Within r²SCAN+rVV10, Bi adatom on a free-standing 1H-MoSe₂ monolayer with two neighbouring V_Se2 column vacancies, top and bottom Se missing in each (at the first-order saddle point of the penetration path) is found to have a distance of the atom from the monolayer mid-plane of 0.00 Å, a Bi Bader charge of -0.22 e, an atomic moment of bismuth by Hirshfeld analysis of 0.02 Bohr magnetons, a total spin magnetic moment of 1 Bohr magnetons, a nearest-neighbour Bi–Mo distance of 2.61 Å and a deformation energy, E_def, of the 2D sheet of 3.28 eV.
Nb on Ni's site next to a vacancy of Ni in MnP-type NiSi in Pnma (in the lowest form on its migration path) was studied in RPBE (remark: a rival form or path lies close; not checked against measurements), where its algebraically smallest eigenvalue of P_ij, the elastic dipole tensor (positive if the crystal expands) equals 1.9 eV, its intermediate eigenvalue of the elastic dipole tensor (positive for lattice expansion) equals 5.2 eV and its highest principal component of the elastic dipole tensor, P_max (positive for expansion of the host) equals 9.1 eV.
gaseous Zn(Me-amd)2 (name: bis(N,N'-dimethylacetamidinato)zinc) was studied in r²SCAN-D4//ωB97X-D3(BJ) (remark: not checked against measurements; the ion is at best metastable), where its EA_ad (rearranged anion structure) equals -0.28 eV and its vertical detachment energy (VDE) of the structurally rearranged anion equals 1.47 eV.
Ca-Hf co-doped h-BN-like AlN (16.7% Ca, 16.7% Hf of cation sites), constrained to be planar (cell and ions relaxed to zero stress, single Al₃₂Ca₈Hf₈N₄₈ SQS cell) was studied in DFT (r2SCAN) (remark: not checked against measurements), where its total energy relative to the wurtzite structure equals 169.4 meV per formula unit.
gaseous SeHF (name: fluorohydridoselenium) was studied in ωB97X-D3(BJ), where its Hirshfeld charge of the selenium atom equals 0.13 e, its Hirshfeld charge of the hydrogen atom equals 0.05 e and its Hirshfeld charge of the fluorine atom equals -0.18 e.
Within transition-state theory on PBE0-D3(BJ), the gas-phase reaction ZnMe(NEt2) → ZnHMe + EtN=CHMe (remark: not checked against measurements) is found to have a log10(k∞/s⁻¹) at 200 °C of -5.3, a log10(k∞/s⁻¹) at 300 °C of -2.0 and a log10(k∞/s⁻¹) at 400 °C of 0.4.
Interstitial Ti in CaF2 in Fm-3m was studied in r²SCAN with HSE06 band edges (remark: a lower state may be missing; the guest may have taken a host atom's site; an unsure finite-size correction; such peaks were too low in GaN), where its emission peak energy for radiative electron capture in charge state +3 equals 3.12 eV.
Within optB88-vdW//r²SCAN+rVV10, the reaction O-H* + Ru(EtCp)2 → O-Ru(EtCp)* + EtCpH (Ru(EtCp)2 = bis(ethylcyclopentadienyl)ruthenium) at a full inhibitor layer of benzoic acid (bound by PhCOOH + OH* → C7H5O2* + H2O; 0.7 per nm²) on SiOCH, modeled as methylated amorphous SiO₂ with 2.8 Si-CH₃ and 1.4 OH per nm² (1.45 nm² periodic slab model) (remark: not checked against measurements; an unconfirmed saddle; one patch of a glass that a learned potential made; the slab may have a lower form) is found to have a ΔE‡ relative to the separated reactants of 1.20 eV, an activation barrier from the adsorbed state of 2.31 eV and a transition-state energy difference between the inhibited and uninhibited surfaces (inhibited − uninhibited, each at its best site) of 0.39 eV.
NO* dissociation to N* and O* on the Co(0001) surface was studied in rev-vdW-DF2 (remark: not checked against measurements), where its reaction energy for separately adsorbed reactants and products equals -1.62 eV.
Within DD-r²SCAN, Cr replacing Ga in hexagonal gallium nitride (net spin moment: 3 μB for charge 0, 4 μB for charge -1) (remark: from an extrapolated curve; such barriers missed their lab check, and real ones can be far lower) is found to have a classical thermal barrier for hole capture from the 1D configuration-coordinate model, starting charge state -1 of 1.92 eV.
A Ga atom (neighbours O at 1.83, 1.84, 1.86 and 1.88 Å; nearest metal Zn at 2.93 Å; 4.13 Å from the defect) at an O vacancy (charge +1; the missing O was bonded to 2 Ga and 1 Zn; nearest metals Ga at 1.6 Å, Zn at 2.0 Å, Ga at 2.5 Å, Ga at 2.8 Å and Ga at 3.2 Å) in amorphous gallium-zinc oxide (5:1 Ga:Zn) was studied in HSE06 on r²SCAN geometries (remark: not checked against measurements; a learned potential made the glass; this method's Ga and In couplings were 30 to 70% too small in two measured radicals; the isotropic part lacks core polarization; this form is never the stable one in HSE06), where its isotropic average Tr(A)/3 of the ⁶⁹Ga hyperfine tensor equals 55.8 MHz, its principal hyperfine parameter A_ii(⁶⁹Ga), smallest by absolute value equals 53.4 MHz, its gallium-69 principal hyperfine parameter A of intermediate magnitude equals 54.0 MHz and its ⁶⁹Ga HFC tensor principal value of greatest magnitude equals 60.1 MHz.
the P21/c monoclinic phase of Hf₀.₅Zr₀.₅O₂ with Te dopants occupying 12.5% of cation sites (cell and ions relaxed to zero stress, single Hf₁₄Zr₁₄Te₄O₆₄ SQS cell) was studied in DFT-LDA (remark: not checked against measurements), where its energy difference from the polar Pca2_1 phase, E − E(Pca2_1) equals -42.5 meV per formula unit.
Within LAK on r²SCAN geometries, R3m InGaZnO₄ with Sn substituted for 4% of the Ga atoms (4.9×10²⁰ cm⁻³) (crystalline, separate Ga and Zn layers, periodic dopants (q = 0), undoped r2SCAN cell, w/o SOC) (remark: not checked against measurements) is found to have a shift of the valence band maximum on doping, referenced to the host atomic cores of -0.012 eV, an unfolded weight at the valence band edge E_v of 98 %, a Sn character of the VBM of 0.0 %, a change in CBM energy due to doping, with the host atom cores as reference of -0.074 eV, a CBM spectral weight of 98 % and a Sn character of the CBM of 2.5 %.
The reaction O-H* + HfI4 → O-HfI3* + HI at a full inhibitor layer of bis(dimethylamino)dimethylsilane (bound by SiMe2(NMe2)2 + H* → SiC4H12N* + C2H7N; 1.7 per nm²), less one molecule per cell, on amorphous HfO2 with 6.7 OH per nm² (1.19 nm² cell) was studied in optB88-vdW//r²SCAN+rVV10 (remark: not checked against measurements; one patch of a glass that a learned potential made; other bonds change too), where its reaction energy from the separated reactants to the adsorbed products equals -2.14 eV and its net reaction energy with reactants and products at infinite separation equals -1.54 eV.
Within transition-state theory on HSE06-D3(BJ) on r²SCAN+rVV10 geometries, one Br atom on free-standing monolayer 1H-WS2 with one S vacancy in the upper face (remark: not checked against measurements; bonds of the sheet break open; the atom probably desorbs more easily than it passes; rough, by a factor of ten or more; no tunnelling) is found to have a log10 of the rate of crossing the barrier through the sheet in s⁻¹ (from where it lands from above, 25 °C) of -134.9 and a log10 of the rate of crossing the barrier through the sheet in s⁻¹ (from where it lands from above, 400 °C) of -52.9.
Within LAK on r²SCAN geometries, an O atom (bonded to 2 In and 2 Ga; 2.51 Å from the defect) at an O vacancy holding two H (charge 0; as two H on metals; the missing O was bonded to 1 In and 2 Ga; nearest metals Ga at 2.1 Å, Ga at 2.4 Å, In at 2.5 Å, Ga at 2.9 Å and Ga at 3.3 Å) in amorphous oxide with a metal composition of In:Ga:Zn = 1:4:1 (remark: such values missed their lab check; a learned potential made the glass) is found to have a ¹⁷O quadrupole coupling constant (C_Q) of -2.59 MHz.